According to ωB97M-V/SMD//B3LYP-D4, the reaction of Si(OSiH₃)F₂–OSiH₃ (model compound for SiO₂) with H₃PO₄ and the H₃O⁺ ion that cleaves the Si–O linkage in water (extra explicit H2O: 3, etchant: 1 mol/L, preassociated, mechanism: associative) (remark: this method missed its lab check) has an electronic energy change from the separated reactants to the first transition state (forming the Si-O bond) of -23.8 kJ/mol, an electronic energy change from the separated reactants to the first intermediate (adduct) of -31.6 kJ/mol, a second-step (H transfer) transition-state electronic energy relative to the reactants at infinite separation of -11.6 kJ/mol, a ΔEel(separated reactants → adduct IM2) of -19.5 kJ/mol and an IM3 adduct electronic energy (vs. free reactants) of -16.9 kJ/mol. According to HSE06 on r2SCAN geometries, an In atom (bonded to 5 O; 3.08 Å from the defect) at interstitial H (charge -1; as a hydroxyl; nearest metals Zn at 2.5 Å, Zn at 2.5 Å, In at 2.6 Å, In at 2.9 Å and In at 3.1 Å) in amorphous ternary oxide containing indium and zinc in a mole ratio of 1 to 1 (remark: such values missed their lab check, which had only other elements; a learned potential made the glass; it may ionize in a larger cell; metals trap two of the electrons, and in HSE06 such forms are almost never as stable as charge +1; includes a lasting rearrangement of the glass) has a ¹¹⁵In NQCC (C_Q) of 256 MHz. At the PBEsol level, Hf₀.₅Zr₀.₅O₂ (polar orthorhombic Pca2₁) doped with Lu on 6.25% of the cation sublattice and charge-balanced by vacancies on 1.56% of O sites (uniform switching with polar-spacer interchange, (111) film, ε_biax = +2%, one quasirandom Hf₁₅Zr₁₅Lu₂O₆₃ cell) (remark: the same calculation in r2SCAN+rVV10 missed its lab check; real films switch at far lower fields) shows an ideal coercive field from the steepest point of the switching energy profile, forward of 7.5 MV/cm and a backward intrinsic coercive field (maximum-slope estimate from the switching path) of 6.8 MV/cm. At the HSE06 level, a Ge–vacancy defect pair (GeY–VO) in cubic yttria (lowest-energy configuration for each charge state) (remark: not checked against measurements) shows a (+1/-1) charge transition level above the VBM at -1.5% hydrostatic volume change of 4.399 eV, a (+1/-1) charge transition level above the VBM at +1.5% hydrostatic volume change of 4.280 eV, a charge transition level ε(+1/-1) relative to the VBM at -2% biaxial strain in the (001) plane, most favorable defect orientation of 4.404 eV, a charge transition level ε(+1/-1) relative to the VBM at +2% biaxial strain in the (001) plane, most favorable defect orientation of 4.240 eV, a thermodynamic transition level (+1/-1) relative to the valence band maximum, uniaxial stress along [110] giving -1% strain, energetically preferred orientation of 4.338 eV and a thermodynamic transition level (+1/-1) relative to the valence band maximum, uniaxial stress along [110] giving +1% strain, energetically preferred orientation of 4.310 eV. At the HSE06 level, Si substituting for Ga in free-standing monolayer GaTe shows a q at EF = E_VBM + Eg/2 of 1 e, a highest stable charge state of 1 e and a lowest accessible stable charge state q of -1 e. According to r²SCAN, polar orthorhombic (Pca21) Hf0.5Zr0.5O2 with Ga on 12.5% of the cation sites and compensating vacancies on 3.12% of the O sites ((001) film at -2% biaxial strain, one quasi-random Hf14Zr14Ga4O62 cell, lowest unconstrained path found for polarization reversal in 32 formula units) (remark: not checked against measurements; may be too low) has a polarization switching barrier of 38.4 meV per formula unit. At the HSE06+rVV10 on r2SCAN+rVV10 geometries level, one niobium atom on an unsupported 1T-phase HfS₂ monolayer with one sulfur vacancy on the upper side (adatom arriving from the upper side, at its relaxed position, 47-atom periodic layer) shows an E_HOMO − E_vac (atom side) of -5.38 eV and a LUMO energy relative to the vacuum level on the atom's side of -4.53 eV. At the optB88-vdW//rev-vdW-DF2 level, the elementary step Ru(acac)2(CO)₂* → Ru(acac)2(CO)* + CO* on Ru(0001) with 7.5 O nm⁻² preadsorbed (1.59 nm² cell, acac: acetylacetonate) (remark: the same calculation in rev-vdW-DF2 missed its lab check on clean surfaces' barriers; any barrier to entering the layer is left out) shows an apparent activation energy relative to the gas-phase reactant of -1.59 eV. According to HSE06, Zr on Al's site next to a vacancy of Al in wurtzite AlN (P63mc) (charge +1, spin 3/2, about Cs symmetry, nucleus: N with 3 Al at 1.89 to 1.94 Å and 1 Zr at 2.93 Å, 3.55 Å from the atom with the most spin) (remark: the ground state is unsure) has an atomic p spin population ρp (PAW sphere) of 0.511 electrons. According to r²SCAN, an In atom (bonded to 6 O; 3.11 Å from the defect) at an O vacancy holding one H (charge -1; as H on metal; the missing O was bonded to 1 In, 1 Ga and 1 Zn; nearest metals In at 1.7 Å, Ga at 1.8 Å, Ga at 2.7 Å, Ga at 3.1 Å and In at 3.7 Å) in non-crystalline In–Ga–Zn oxide with [In]:[Ga]:[Zn] = 3:2:1 (remark: such values missed their lab check, which had only other elements; a learned potential made the glass; metals trap two of the electrons, and in HSE06 such forms are almost never as stable as charge +1; includes a lasting rearrangement of the glass; the sign means little, as η is near 1) has a ¹¹⁵In NQCC (C_Q) of -161 MHz and an electric-field-gradient (EFG) asymmetry η of 0.93. At the rev-vdW-DF2 level, a bilayer of GaSe-type Ga2SeTe (Te-Ga-Ga-Se from the bottom) on SnSe2 in AbC BaaB stacking (sites lettered from the bottom, anions in capitals, strained to a common lattice) (remark: not checked against measurements; rough, as the gap is nearly or fully closed) shows a Δφ (electrostatic potential in vacuum, above minus below) of 81.9 mV, a rigid-layer shear (C) mode frequency of 13.3 1/cm and an ω_LBM (rigid layers) of 24.0 1/cm. According to HSE06 on r2SCAN geometries, an O atom (bonded to 3 Ga; 3.05 Å from the defect) at an O vacancy with one H 2.1 Å away (charge -1; as H on metal; the missing O was bonded to 3 Ga; the metals nearest to the vacant site are Ga at 1.4 Å, Ga at 1.6 Å, Ga at 2.2 Å, Ga at 3.2 Å and Ga at 3.6 Å) in Ga₂O₃ in the amorphous state (remark: such values missed their lab check; a learned potential made the glass; metals trap two of the electrons) has a ¹⁷O C_Q of 5.83 MHz. According to PBEsol, Pd diffusing along the Rh(111)/TiN(111) CSL interface (Ti termination) (16:13 surface unit cells, twist angle 13.9°, in-plane strain in TiN of -0.4% and -0.4%) (remark: the same calculation in r2SCAN missed its lab check; an idealized interface; metastable, as the host can rebuild around the defect) has an activation enthalpy of diffusion in the [-101] direction, including any defect formation enthalpy of 3.45 eV, an activation enthalpy of diffusion in the [1-21] direction, including any defect formation enthalpy of 3.45 eV, an activation energy in the easiest direction minus the bulk value of -0.49 eV and an activation enthalpy of s·δ·Dgb relative to volume diffusion, lowest-energy direction of -0.68 eV. At the HSE06 on r2SCAN geometries level, InGaZnO₄ (R3m) containing 1.4×10²¹ cm⁻³ of Ta_Zn defects (11.1% of Zn sites) (Ga and Zn ordered into separate layers, periodic C1h impurity centers in the neutral charge state, lattice vectors from r2SCAN before doping, SOC off) (remark: this method missed its lab check; another form is close in energy, and other methods may prefer it) shows a conductivity effective mass along c (pristine host, rigid-band model, same electron density) of 1.05 m0 and an optical effective mass perpendicular to the c axis (undoped host, rigid bands, same electron concentration) of 0.514 m0. According to r2SCAN+rVV10 on rescaled rev-vdW-DF2 geometries, subsurface interstitial B in stepped Rh(211) (B coverage of 1.4 atoms/nm², most favorable site at most 2.15 Å beneath the surface) (remark: the same calculation in rev-vdW-DF2 missed its lab check on pure metals; the slab may have a lower magnetic state) has a formation energy of absorbed B from gas-phase BH₃ with 3/2 H₂(g) as by-product (negative means exothermic) of -1.61 eV and an E_rel with respect to B_ads of 0.62 eV. At the r²SCAN level, oxygen interstitial near the interface between orthorhombic Hf₀.₅Zr₀.₅O₂(100) and amorphous SiO₂ (0.2 Å into the orthorhombic Hf0.5Zr0.5O2 from interface 1, bonded to 1 Hf + 2 Zr at charge +1, bonded to 1 Hf + 2 Zr at charge -2) (remark: one site in one model; the defect moves or rebonds away from this site; the same calculation in HSE06 missed its lab check) shows a trap level Et(+1/0) referenced to EV of orthorhombic Hf₀.₅Zr₀.₅O₂ of 0.97 eV and a trap level Et(0/-2) referenced to EV of orthorhombic Hf₀.₅Zr₀.₅O₂ of 1.14 eV. At the r2SCAN-D4//ωB97X-D3(BJ) level, the gas-phase dissociation SbH2(OtBu) → SbH2 + OtBu (remark: not checked against measurements) shows a bond cleavage energy at 0 K of 2.52 eV. At the r2SCAN+rVV10 level, the reaction Si-O + NH3 → Si-NH2 + H-O of one molecule with one Si-O bond in CaMgSi₂O₆ in the amorphous state (at one 1.6 Å bond picked as typical, with the attacked Si bonded to 4 O, and the leaving O to 1 Si, 1 Mg and 1 Ca at angles of 118° and 144° to the bond) (remark: a learned potential made the glass; other bonds change too) shows a ZPE(pre-reaction complex) − ZPE(free molecule) − ZPE(empty glass) of 0.17 eV and a zero-point energy correction to the reaction energy (relative to the free gas and the empty glass) of 0.09 eV. At the HSE06 ΔSCF on r2SCAN+rVV10 geometries level, a C atom (in C12H31MoN4; bonded to 3 H and N; C-N 1.47 Å; one of 2 alike) of reacted Mo(NtBu)2(NMe2)2 (turned into C12H31MoN4 (with H from the slab, on O)) on Si(100)-(2×1), with one OH and one H on each dimer, and every OH on the same side of the row (coverage 0.42 per nm²) (remark: its lab check passed, but had no case like this; the surface is metastable, as it has a lower form; other products may be lower) shows an EB(C 1s) (adsorbate-free surface E_vac = 0, calibrated to one experimental line) of 290.00 eV. At the rev-vdW-DF2 with HSE06 band edges level, an Er-for-La substitution (ErLa) in rhombohedral perovskite LAO (chemical potentials referenced to the elemental phases) (remark: the guest's 4f shell is frozen; not checked against measurements) shows a formation energy (EF = Eg/2) of 0.47 eV and a lowest-formation-energy charge state at midgap of 0.00 e. At the RPBE level, P diffusion along the Ru(0001)/N-terminated TiN(111) coincidence interface (16:13 surface unit cells, twist angle 13.9°, in-plane strain in TiN of 0.3% and 0.3%) (remark: the same calculation in r2SCAN missed its lab check; an idealized interface) shows an energy of P in the substitutional position above its ground-state configuration there of 0.00 eV, an energy difference between the substitutional P–vacancy pair on Ru sites and the most stable state of P there of 0.51 eV and an energy difference between the P interstitial or interstitialcy and the most stable state of P there of 1.46 eV. According to HSE06, a W–Y defect pair (WHf–YHf) in m-hafnia (charge -1, spin 1, about C1 symmetry, nucleus: Hf with 7 O at 2.00 to 2.29 Å, 3.4 Å from the atom with the most spin) (remark: hardly checked against measurements for such a metal; the isotropic part lacks core polarization) has an A_iso(¹⁷⁷Hf) of 4.40 MHz and a dipolar ¹⁷⁷Hf hyperfine coupling constant T (A∥ = a_iso + 2T) of 0.41 MHz. At the HSE06 level, C on Mg's site in MgZn7Se8 (F-43m) (an ordered alloy) (remark: a further charge may be stable) shows a maximum stable charge state of 2 e and a lower end of the stable charge-state range of 0.00 e. At the PBEsol level, the band of the antisymmetric Si-N stretch of N bonded to three Si (mixed with the skeletal bend at Si bonded to four N and Si; one mode per cell) at the reacting site after the step N-H* + SiMe3(NMe2) → N-SiMe3* + HNMe2 on amorphous Si3N4 with 4.3 NH2 and 4.3 NH per nm² (1.2 nm² cell) (remark: one small patch, and a learned potential made the glass; the product may have lower forms) shows an average interatomic distance in the bonds that stretch of 1.741 angstrom.